Relaxed structures from a DFT study of interstitial O near the interface of amorphous HfO2 on amorphous In3GaZn2O8

They can include metastable forms and reference structures, such as a clean host or a free molecule. Learned potentials proposed many of the starting structures, and made any amorphous part.

A periodic cell (Ga10Hf40In30O161Zn20, charge +1, net moment 1 μB), relaxed in r2SCAN:
261
Lattice="11 0 0 0 11 0 0 0 26.6804" pbc="T T T"
In 1.818 9.24 0.196
O 4.366 5.769 0.333
O 4.658 0.186 0.606
Ga 0.822 4.088 0.748
O 3.529 8.265 0.763
In 9.63 1.825 0.938
O 10.476 5.423 0.917
Zn 5.113 2.044 1.172
Zn 6.533 6.976 1.223
O 0.291 7.832 1.165
O 6.785 10.036 1.266
O 6.941 5.041 1.383
O 8.529 7.174 1.422
In 10.006 9.55 1.765
O 0.603 2.594 1.899
O 0.974 10.204 1.903
O 1.861 5.058 2.038
In 1.987 0.992 2.06
In 3.61 6.463 2.127
In 4.896 9.499 2.065
In 8.82 5.163 2.326
Ga 0.666 6.489 2.44
Zn 7.277 0.36 2.548
O 9.259 0.356 2.479
O 3.604 2.227 2.494
O 8.647 8.141 2.517
O 6.368 2.193 2.707
O 9.164 3.12 2.732
O 5.376 7.537 2.769
Zn 6.08 4.124 2.872
O 3.26 10.463 3.077
O 2.084 7.34 3.297
Zn 3.005 3.81 3.397
O 4.527 5.028 3.537
O 10.351 5.984 3.643
O 5.858 10.602 3.742
Zn 4.441 0.95 3.875
In 1.74 9.27 3.871
In 0.006 3.346 3.962
O 10.569 9.231 4.004
Zn 7.859 2.417 4.067
O 7.546 5.264 4.052
O 0.781 1.298 4.251
In 10.05 0.168 4.609
In 9.323 7.582 4.611
In 5.725 6.544 4.705
O 1.824 3.891 4.895
O 8.095 0.639 4.979
O 7.319 7.922 5.108
O 3.598 1.385 5.506
In 6.707 9.826 5.478
O 9.739 3.63 5.568
O 7.044 3.021 5.738
Ga 8.01 4.64 5.808
O 3.857 6.888 5.79
O 1.976 9.189 5.928
In 1.631 1.395 6.246
In 2.624 5.24 6.303
O 6.28 5.435 6.378
O 9.92 8.07 6.538
O 4.816 9.672 6.495
O 10.818 0.137 6.573
Ga 3.459 8.413 6.728
Ga 4.286 0.405 6.926
Zn 5.486 3.526 6.923
In 7.653 1.411 7.023
Zn 0.379 9.235 7.015
O 8.838 5.406 7.305
O 7.578 10.342 7.275
O 5.6 1.529 7.483
O 0.983 5.6 7.457
In 10.529 4.04 7.646
O 3.805 4.159 7.559
O 2.736 0.396 7.883
O 0.891 2.402 7.936
Ga 9.128 7.142 7.876
O 9.115 2.346 8.095
Zn 6.457 6.035 8.164
O 3 8.088 8.515
In 10.379 0.616 8.595
O 7.537 7.59 8.727
O 6.379 4.051 8.805
O 0.558 9.769 8.913
Zn 1.371 6.691 9.03
In 7.062 9.698 9.162
O 10.36 7.058 9.251
Zn 2.119 2.096 9.411
Zn 5.446 1.316 9.496
In 2.661 9.978 9.501
In 4.375 4.446 9.606
O 4.951 10.394 9.623
O 7.324 1.171 9.728
In 8.043 3.346 9.789
O 10.029 4.289 9.781
O 5.347 6.392 9.771
O 9.105 10.052 9.764
O 4.016 2.448 9.931
O 2.683 5.646 10.19
Ga 10.524 8.796 10.288
O 10.472 1.262 10.532
In 3.75 7.372 10.657
O 2.301 0.555 10.763
Ga 9.783 5.942 10.775
O 1.25 7.871 10.771
In 6.986 7.065 11.073
O 1.657 3.042 11.193
O 7.993 5.272 11.176
O 6.592 9.084 11.173
In 8.598 0.585 11.288
O 9.148 7.683 11.338
In 10.623 3.088 11.643
O 3.464 9.17 11.575
Ga 5.104 10.132 11.602
O 8.513 2.71 11.794
Zn 0.773 0.399 11.887
In 3.56 1.967 11.979
O 4.048 4.105 12.091
In 2.042 4.88 12.085
O 10.828 9.703 12.088
O 5.424 0.905 12.233
O 10.86 5.274 12.17
O 5.232 6.832 12.465
In 1.355 8.344 12.81
Zn 8.09 4.258 12.92
O 8.05 10.682 13.035
In 9.122 8.799 13.12
O 10.786 1.511 13.166
Ga 4.978 5.17 13.225
O 2.262 6.496 13.45
O 2.586 0.996 13.577
O 5.168 9.862 13.656
O 6.404 4.171 13.755
O 1.202 3.909 13.932
O 10.671 7.569 13.941
O 7.66 7.647 13.985
Zn 5.805 8.037 13.953
Hf 6.351 0.42 14.204
O 9.256 4.644 14.404
Hf 0.064 5.652 14.389
Zn 3.361 10.378 14.365
Zn 9.768 0.724 14.704
Hf 1.163 2.052 14.691
O 2.237 8.78 14.722
O 4.328 5.321 14.981
O 5.206 1.954 15.052
O 8.064 0.419 15.395
Hf 3.11 6.962 15.387
O 0.464 10.948 15.385
Zn 8.3 6.725 15.509
O 10.416 2.428 15.688
Hf 5.833 3.915 15.721
O 4.875 7.986 15.663
O 1.514 5.836 15.954
O 2.464 2.417 16.213
O 5.819 10.773 16.155
O 7.496 2.812 16.34
O 10.016 5.99 16.268
O 3.091 10.76 16.311
Hf 9.255 3.904 16.404
O 6.983 5.451 16.352
Hf 1.349 9.745 16.652
Hf 4.334 1.249 16.813
O 7.636 7.957 17.012
Hf 5.801 8.945 17.177
Hf 7.784 0.934 17.309
O 4.695 3.424 17.316
O 2.508 7.834 17.328
O 10.799 8.308 17.384
O 0.102 4.109 17.614
Hf 0.619 6.435 17.694
O 9.478 10.685 17.651
Hf 1.98 3.329 17.901
O 8.606 4.638 18.216
O 5.931 1.287 18.293
O 9.211 2.062 18.276
Hf 7.068 6.023 18.319
Hf 9.023 8.812 18.313
O 5.296 7.385 18.402
O 4.486 9.893 18.53
O 7.216 10.038 18.503
O 1.278 10.658 18.482
O 3.35 1.914 18.658
O 2.18 5.165 18.752
O 0.874 2.123 19.117
Hf 10.465 0.551 19.23
Hf 3.575 8.136 19.307
Hf 5.226 3.017 19.4
Hf 10.02 3.659 19.427
O 5.973 4.834 19.35
O 10.662 5.853 19.521
O 8.344 7.18 19.461
O 1.45 7.695 19.734
Hf 2.492 0.661 20.044
O 9.973 9.473 20.017
Hf 5.907 10.717 20.018
O 6.8 2.43 20.488
Hf 1.514 5.758 20.643
O 4.502 1.04 20.702
O 9.809 1.921 20.713
O 8.702 4.485 20.748
O 3.613 6.614 20.667
O 2.722 9.685 20.711
O 5.121 9.058 20.919
O 0.636 0.167 21.002
O 0.471 3.975 21.046
O 4.264 3.7 21.111
Hf 9.285 6.333 21.12
Hf 0.701 9.063 21.17
O 7.354 10.687 21.363
O 2.288 1.907 21.685
O 0.091 6.959 21.896
Hf 7.466 3.454 21.978
Hf 0.308 2.129 22.059
O 8.007 7.59 22.056
Hf 4.401 5.486 22.177
O 6.405 5.189 22.373
O 2.266 5.621 22.536
Hf 3.916 9.13 22.535
Hf 4.132 2.153 22.595
Hf 8.241 9.504 22.584
O 1.963 8.557 22.811
O 10.251 9.378 22.805
O 4.227 0.016 23.095
O 8.848 5.377 23.095
O 6.171 2.315 23.246
O 8.902 2.585 23.251
O 4.794 7.383 23.297
O 4.026 4.045 23.597
O 0.581 0.669 23.737
O 0.436 3.24 23.804
Hf 7.24 6.581 23.795
Hf 1.35 6.862 23.784
O 7.298 8.652 24.194
O 8.607 10.876 24.23
O 3.15 1.833 24.484
Hf 9.726 4.185 24.498
Hf 7.537 1.685 24.66
Hf 10.509 10.252 24.677
O 10.933 5.901 24.886
O 3.67 9.224 24.909
O 5.727 5.741 24.974
O 6.105 0.175 25.066
O 2.787 6.301 25.06
Hf 4.096 0.163 25.197
Hf 1.17 1.917 25.266
O 0.571 8.492 25.258
O 8.042 3.507 25.427
O 8.395 6.316 25.495
Hf 3.85 4.342 25.556
Hf 4.472 7.395 25.556
Hf 7.336 9.833 26.007
O 10.898 0.532 26.23
O 10.596 3.138 26.198
O 5.236 3.078 26.269
O 2.167 3.539 26.278
Zn 6.675 4.537 26.25
Hf 10.045 7.091 26.298
O 9.304 9.171 26.34
O 6.129 8.166 26.429
O 2.408 0.358 26.515
O 8.035 0.984 26.553

A periodic cell (Ga10Hf40In30O161Zn20), relaxed in r2SCAN:
261
Lattice="11 0 0 0 11 0 0 0 26.6804" pbc="T T T"
O 4.356 5.711 0.306
In 1.72 9.254 0.343
O 5.085 0.001 0.493
O 3.485 8.251 0.732
Ga 0.828 4.117 0.752
O 10.431 5.346 0.816
In 9.6 1.865 0.929
Zn 5.015 1.866 1.05
O 0.424 7.735 1.157
O 6.985 5.271 1.417
Zn 6.922 7.356 1.403
O 7.403 9.661 1.457
O 8.864 7.333 1.593
In 9.6 9.418 1.728
O 0.553 2.651 1.92
In 4.947 9.475 1.925
O 1.901 5.082 2.017
In 1.828 0.963 2.07
In 3.689 6.476 2.076
O 0.72 10.157 2.067
Zn 7.232 0.414 2.276
In 8.88 5.244 2.288
O 9.244 0.438 2.446
O 3.53 2.184 2.393
Zn 5.916 4.085 2.444
Ga 0.767 6.541 2.549
O 6.312 2.212 2.573
O 9.08 3.178 2.738
O 5.418 7.574 2.765
O 3.236 10.452 2.889
Zn 2.996 3.806 3.312
O 2.253 7.301 3.365
O 4.593 4.992 3.471
O 5.851 10.641 3.566
O 10.538 5.716 3.655
Zn 4.392 0.93 3.752
In 1.861 9.251 3.838
O 9.695 9.231 3.9
Zn 7.724 2.412 3.956
In 10.977 3.486 3.954
O 10.898 8.37 4.09
O 0.768 1.328 4.213
O 7.893 5.546 4.221
In 9.991 0.29 4.497
In 5.738 6.523 4.677
In 9.198 7.183 4.819
O 8.028 0.682 4.948
O 1.874 3.853 4.876
O 7.248 7.964 5.04
In 6.722 9.88 5.338
O 3.572 1.312 5.416
O 9.771 3.577 5.642
O 7.018 3.035 5.668
Ga 8.052 4.574 5.849
O 3.885 6.856 5.806
O 2.004 9.216 5.909
In 1.613 1.368 6.192
In 2.627 5.221 6.273
O 6.295 5.411 6.359
O 4.826 9.674 6.401
O 10.78 0.095 6.471
O 9.859 8.017 6.594
Ga 3.486 8.407 6.696
Ga 4.283 0.39 6.855
Zn 5.474 3.535 6.893
Zn 0.345 9.197 6.919
In 7.637 1.409 6.967
O 7.527 10.341 7.22
O 8.848 5.389 7.339
O 5.579 1.537 7.432
O 0.992 5.573 7.451
O 3.796 4.148 7.555
In 10.546 4.006 7.668
O 2.75 0.398 7.849
O 0.87 2.336 7.918
Ga 9.118 7.112 7.964
O 9.085 2.312 8.091
Zn 6.424 6.025 8.144
In 10.365 0.579 8.539
O 3.02 8.077 8.484
O 6.372 4.036 8.793
O 7.514 7.564 8.762
O 0.546 9.744 8.841
Zn 1.393 6.68 9.009
In 7.047 9.702 9.116
O 10.386 7.019 9.29
Zn 5.424 1.293 9.437
Zn 2.125 2.055 9.378
In 2.651 9.957 9.46
In 4.364 4.431 9.6
O 4.936 10.375 9.601
O 7.296 1.135 9.724
O 9.101 10.022 9.724
In 8.026 3.315 9.783
O 10.019 4.258 9.786
O 5.333 6.373 9.765
O 4.01 2.43 9.916
O 2.676 5.639 10.195
Ga 10.535 8.79 10.268
O 10.461 1.229 10.496
O 2.296 0.525 10.737
In 3.749 7.367 10.66
O 1.293 7.915 10.734
Ga 9.777 5.915 10.797
In 6.987 7.063 11.053
O 6.605 9.092 11.148
O 1.66 3.02 11.172
O 7.987 5.257 11.179
In 8.591 0.55 11.263
O 9.147 7.669 11.336
In 10.623 3.055 11.619
O 3.485 9.162 11.584
Ga 5.115 10.127 11.589
O 8.509 2.683 11.784
Zn 0.769 0.387 11.863
In 3.561 1.946 11.961
O 4.059 4.091 12.079
In 2.049 4.851 12.089
O 10.826 9.688 12.062
O 5.424 0.895 12.231
O 10.868 5.249 12.167
O 5.25 6.823 12.461
In 1.371 8.341 12.793
Zn 8.094 4.23 12.922
O 8.07 10.677 13.037
In 9.129 8.787 13.115
O 10.8 1.498 13.152
Ga 4.987 5.159 13.219
O 2.269 6.488 13.429
O 2.593 0.988 13.565
O 5.189 9.856 13.659
O 6.409 4.16 13.761
O 1.216 3.897 13.933
O 10.686 7.558 13.916
O 7.672 7.648 13.998
Zn 5.814 8.027 13.956
Hf 6.356 0.421 14.211
O 9.266 4.629 14.399
Hf 0.073 5.643 14.384
Zn 3.377 10.373 14.359
Zn 9.774 0.713 14.695
Hf 1.173 2.036 14.694
O 2.252 8.777 14.699
O 4.33 5.321 14.97
O 5.212 1.951 15.062
O 8.068 0.435 15.396
Hf 3.114 6.97 15.381
O 0.472 10.937 15.378
Zn 8.305 6.726 15.526
O 10.424 2.418 15.68
Hf 5.833 3.92 15.735
O 4.883 7.983 15.667
O 1.521 5.84 15.943
O 2.463 2.408 16.219
O 5.828 10.773 16.159
O 7.503 2.825 16.348
O 10.027 5.989 16.254
O 3.101 10.757 16.302
Hf 9.273 3.9 16.406
O 6.967 5.467 16.359
Hf 1.36 9.75 16.671
Hf 4.342 1.244 16.829
O 7.648 7.963 17.019
Hf 5.809 8.945 17.185
Hf 7.793 0.946 17.319
O 4.686 3.423 17.319
O 2.502 7.845 17.313
O 10.802 8.313 17.384
O 0.116 4.112 17.609
Hf 0.634 6.442 17.694
O 9.484 10.703 17.658
Hf 1.999 3.335 17.909
O 8.624 4.66 18.203
O 5.943 1.292 18.302
O 9.221 2.082 18.279
Hf 7.081 6.033 18.329
Hf 9.033 8.828 18.325
O 5.306 7.399 18.415
O 4.494 9.907 18.525
O 7.223 10.044 18.509
O 1.287 10.682 18.48
O 3.36 1.91 18.668
O 2.181 5.178 18.748
O 0.887 2.143 19.128
Hf 10.476 0.571 19.242
O 5.978 4.837 19.335
Hf 3.591 8.155 19.346
Hf 5.239 3.019 19.426
Hf 10.035 3.682 19.437
O 10.671 5.874 19.518
O 8.345 7.203 19.479
O 1.469 7.719 19.74
O 10.003 9.498 20.001
Hf 5.905 10.712 20.03
Hf 2.5 0.681 20.076
O 6.821 2.451 20.499
O 4.515 1.044 20.72
O 9.821 1.948 20.724
O 8.701 4.517 20.726
Hf 1.521 5.781 20.654
O 3.619 6.599 20.654
O 2.718 9.707 20.723
O 5.098 9.058 20.919
O 0.64 0.189 21.014
O 4.281 3.697 21.125
O 0.476 3.998 21.052
Hf 9.292 6.358 21.137
Hf 0.699 9.081 21.19
O 7.343 10.677 21.382
O 2.298 1.931 21.713
O 0.097 6.989 21.891
Hf 7.49 3.487 21.991
Hf 0.319 2.149 22.09
O 8.036 7.628 22.093
Hf 4.401 5.501 22.196
O 6.413 5.21 22.374
O 2.264 5.648 22.543
Hf 4.145 2.156 22.641
Hf 3.905 9.143 22.579
Hf 8.208 9.543 22.667
O 1.957 8.58 22.825
O 10.224 9.405 22.81
O 4.165 0.045 23.114
O 8.858 5.366 23.084
O 6.186 2.369 23.25
O 8.897 2.614 23.282
O 4.786 7.366 23.27
O 4.032 4.058 23.606
O 0.603 0.67 23.754
O 0.449 3.247 23.822
Hf 7.269 6.594 23.796
Hf 1.357 6.881 23.828
O 7.254 8.66 24.259
O 8.616 10.92 24.271
Hf 9.74 4.199 24.54
O 3.218 1.857 24.581
Hf 7.519 1.713 24.676
Hf 10.516 10.236 24.709
O 3.761 9.196 24.85
O 6.122 0.195 24.898
O 10.933 5.912 24.881
O 5.764 5.794 24.982
O 2.802 6.294 25.059
Hf 4.115 0.117 25.259
Hf 1.175 1.878 25.299
O 0.596 8.501 25.283
O 8.059 3.51 25.505
O 8.4 6.298 25.488
Hf 3.847 4.291 25.575
Hf 4.486 7.373 25.569
Hf 7.263 9.899 26.056
O 10.851 0.528 26.248
O 10.61 3.088 26.18
O 9.279 9.144 26.221
O 5.299 3.135 26.335
O 2.158 3.523 26.3
Zn 6.749 4.682 26.282
Hf 10.047 7.088 26.358
O 2.382 0.298 26.538
O 7.907 0.967 26.638
O 6.035 8.282 26.569

A periodic cell (Ga10Hf40In30O161Zn20, charge +1, net moment 1 μB), relaxed in HSE06:
261
Lattice="11 0 0 0 11 0 0 0 26.6804" pbc="T T T"
In 1.761 9.24 0.216
O 4.387 5.79 0.328
O 5.04 0.026 0.509
O 3.504 8.29 0.715
Ga 0.845 4.071 0.757
In 9.614 1.793 0.913
O 10.557 5.423 0.916
Zn 5.226 1.861 1.13
O 0.378 7.835 1.131
Zn 6.805 7.139 1.294
O 7.037 5.179 1.41
O 8.79 7.287 1.454
O 7.08 9.809 1.565
In 9.881 9.367 1.772
In 1.998 0.973 1.894
O 0.667 2.583 1.918
O 0.828 10.233 1.901
O 1.954 5.086 1.965
In 4.805 9.547 1.993
In 3.667 6.529 2.099
In 8.917 5.284 2.333
O 9.253 0.357 2.422
O 3.648 2.173 2.447
Ga 0.741 6.478 2.402
O 7.791 9.255 2.518
O 6.509 2.33 2.613
Zn 5.952 4.137 2.573
O 9.248 3.221 2.704
O 5.402 7.626 2.731
Zn 7.303 0.571 2.853
O 3.153 10.455 2.975
O 2.13 7.392 3.239
Zn 3.031 3.826 3.259
O 4.591 5.069 3.474
O 10.467 6.043 3.641
In 1.591 9.28 3.741
O 5.739 10.696 3.679
Zn 4.213 0.9 3.917
O 10.329 9.094 3.901
In 0.05 3.306 3.991
Zn 7.967 2.676 4.079
O 7.85 5.591 4.207
O 0.678 1.257 4.33
In 9.965 0.1 4.53
O 1.856 4.011 4.744
In 5.726 6.592 4.678
In 9.225 7.405 4.692
O 8.028 0.72 4.869
O 7.262 8.034 5.031
In 6.588 9.877 5.417
O 3.457 1.312 5.578
O 9.727 3.623 5.553
O 7.033 3.119 5.72
O 3.795 6.92 5.683
O 1.849 9.325 5.786
Ga 8.024 4.71 5.881
In 2.588 5.254 6.236
In 1.515 1.069 6.294
O 6.288 5.532 6.372
O 4.725 9.688 6.422
O 10.62 0.007 6.542
O 9.896 7.918 6.563
Ga 3.327 8.459 6.572
In 7.606 1.444 6.941
Zn 5.478 3.587 6.931
Ga 4.24 0.395 6.991
Zn 0.304 9.155 7.006
O 7.476 10.388 7.206
O 5.561 1.568 7.426
O 8.842 5.311 7.421
O 3.816 4.282 7.528
O 0.983 5.482 7.466
In 10.547 3.939 7.644
O 0.829 2.232 7.921
O 2.706 0.259 7.96
Ga 9.138 7.041 7.951
O 9.068 2.313 8.051
Zn 6.312 6.077 8.19
O 2.774 8.083 8.281
In 10.267 0.566 8.58
O 7.524 7.552 8.733
O 6.322 4.096 8.823
O 0.448 9.757 8.882
Zn 1.442 6.682 8.982
In 7.031 9.659 9.098
O 10.402 7.01 9.294
Zn 2.107 1.92 9.377
Zn 5.435 1.333 9.459
In 4.289 4.461 9.585
In 2.565 9.76 9.569
O 5.043 10.396 9.567
O 7.305 1.272 9.728
O 9.019 10.041 9.746
In 8.01 3.364 9.759
O 10.015 4.231 9.782
O 5.244 6.424 9.843
O 3.972 2.445 9.891
O 2.631 5.651 10.257
Ga 10.481 8.792 10.278
O 10.411 1.197 10.523
O 1.308 8.039 10.735
O 2.297 0.44 10.761
Ga 9.783 5.895 10.783
In 6.981 7.045 11.003
In 3.743 7.177 11.146
O 1.637 2.96 11.19
O 7.992 5.264 11.168
O 6.643 9.061 11.171
In 8.514 0.589 11.266
O 9.151 7.654 11.325
O 3.571 9.149 11.523
Ga 5.162 10.124 11.536
In 10.599 3.028 11.582
O 8.507 2.708 11.777
Zn 0.737 0.379 11.86
In 3.547 1.91 11.929
O 4.036 4.07 12.095
In 2.016 4.777 12.117
O 10.773 9.686 12.097
O 5.417 0.882 12.213
O 10.858 5.225 12.17
O 5.383 6.748 12.549
In 1.288 8.318 12.807
Zn 8.035 4.21 12.912
O 8.043 10.699 13.03
In 9.092 8.793 13.083
O 10.816 1.518 13.162
O 2.581 6.596 13.173
Ga 4.962 5.093 13.271
O 2.614 1.01 13.574
O 5.192 9.86 13.668
O 6.378 4.093 13.8
O 10.671 7.487 13.869
O 1.226 3.937 13.958
Zn 5.856 8.052 13.979
O 7.712 7.731 14.096
Hf 6.353 0.416 14.211
Zn 3.366 10.368 14.334
O 9.182 4.603 14.422
Hf 10.959 5.579 14.378
Zn 9.784 0.74 14.705
Hf 1.185 2.035 14.687
O 2.22 8.77 14.662
O 4.308 5.301 15.007
O 5.205 1.929 15.097
Hf 3.13 6.998 15.347
O 8.07 0.453 15.392
O 0.49 10.961 15.398
Zn 8.283 6.719 15.571
O 10.438 2.449 15.666
O 4.886 7.981 15.675
Hf 5.816 3.9 15.772
O 1.479 5.922 15.822
O 2.462 2.379 16.232
O 5.858 10.767 16.183
O 10.002 5.955 16.259
O 3.117 10.717 16.294
O 7.477 2.811 16.39
Hf 9.247 3.869 16.435
O 6.949 5.45 16.39
Hf 1.367 9.744 16.674
Hf 4.337 1.215 16.841
O 7.639 7.942 17.067
Hf 5.811 8.939 17.199
Hf 7.782 0.924 17.316
O 4.657 3.402 17.346
O 2.491 7.83 17.277
O 10.798 8.296 17.386
O 0.142 4.122 17.597
Hf 0.645 6.423 17.642
O 9.471 10.691 17.673
Hf 2.019 3.322 17.908
O 9.248 2.086 18.241
O 8.635 4.66 18.219
O 5.937 1.276 18.319
Hf 9.04 8.815 18.341
Hf 7.079 6.025 18.35
O 5.308 7.395 18.433
O 4.496 9.899 18.534
O 7.22 10.032 18.52
O 1.288 10.677 18.482
O 3.36 1.894 18.679
O 2.187 5.188 18.718
O 0.896 2.144 19.126
Hf 10.485 0.574 19.226
O 5.982 4.814 19.341
Hf 5.234 3.001 19.434
Hf 10.058 3.682 19.422
Hf 3.618 8.153 19.376
O 10.696 5.884 19.508
O 8.356 7.191 19.492
O 1.508 7.728 19.755
O 10.008 9.49 20.015
Hf 5.899 10.713 20.025
Hf 2.498 0.681 20.084
O 6.821 2.435 20.498
Hf 1.539 5.788 20.633
O 4.514 1.048 20.726
O 9.83 1.95 20.699
O 8.723 4.505 20.723
O 3.63 6.584 20.67
O 2.724 9.719 20.746
O 5.087 9.048 20.917
O 0.64 0.196 21.003
O 0.486 4.003 21.038
O 4.295 3.7 21.149
Hf 9.32 6.341 21.119
Hf 0.719 9.082 21.187
O 7.345 10.659 21.365
O 2.301 1.935 21.711
O 0.12 6.984 21.888
Hf 7.491 3.487 21.967
Hf 0.32 2.158 22.062
O 8.053 7.603 22.081
Hf 4.401 5.494 22.217
O 6.417 5.209 22.381
O 2.269 5.635 22.542
Hf 4.148 2.158 22.64
Hf 3.914 9.149 22.587
Hf 8.248 9.518 22.604
O 1.975 8.565 22.832
O 10.253 9.404 22.796
O 4.189 0.045 23.114
O 8.866 5.356 23.066
O 6.195 2.372 23.243
O 8.902 2.61 23.254
O 4.825 7.382 23.289
O 4.05 4.062 23.642
O 0.599 0.681 23.725
O 0.426 3.249 23.816
Hf 7.273 6.575 23.77
Hf 1.36 6.865 23.811
O 7.318 8.658 24.233
O 8.62 10.886 24.226
O 3.204 1.843 24.55
Hf 9.73 4.217 24.532
Hf 7.55 1.708 24.625
Hf 10.524 10.265 24.678
O 6.141 0.187 24.874
O 10.949 5.906 24.905
O 3.767 9.219 24.864
O 5.787 5.805 25.009
O 2.833 6.34 25.057
Hf 4.135 0.146 25.254
Hf 1.177 1.918 25.254
O 0.562 8.516 25.251
O 8.428 6.246 25.447
O 8.063 3.485 25.472
Hf 3.865 4.342 25.604
Hf 4.52 7.403 25.573
Hf 7.311 9.914 25.945
O 10.86 0.574 26.194
O 10.601 3.129 26.221
O 2.172 3.528 26.273
Zn 6.736 4.598 26.28
Hf 10.005 7.096 26.349
O 9.274 9.204 26.311
O 5.265 3.15 26.379
O 2.389 0.304 26.486
O 7.952 0.923 26.559
O 6.125 8.323 26.559
